Calculations on C15b-type YbCu4In with HSE06 yield a density of states N(E) averaged over approximately EF ± 0.4 eV of 0.353 states/eV per atom.

With r2SCAN, we obtain for a neutral Te vacancy in NiTeS2 in R-3m (28-atom cell) a density of states N(E) averaged over approximately EF ± 0.4 eV of 0.585 states/eV per atom.